DFT results

At the vdW-DF-cx level, the iridium tin selenide IrSnSe₄ (space group C2/m) (+1.6% isotropic strain within the (100) plane) shows a D(E) averaged from about 0.2 eV below to about 0.2 eV above EF of 0.636 states/eV per atom, a strain energy of 4.962 meV per atom and a mean in-plane stress σ∥ (positive = tensile) of 2.101 GPa.
According to SOGGA, the lutetium titanium indium carbide LuTi₂InC (space group P4/mmm) has a D(E) averaged from about 0.2 eV below to about 0.2 eV above EF of 0.704 states/eV per atom, a modulus of rigidity (Hill average) of 96.89 GPa, a modulus of elasticity (Hill average) of 233.9 GPa, an elastic constant C11 of 288.8 GPa, an elastic constant C12 of 82.54 GPa and an elastic constant C13 of 42.85 GPa.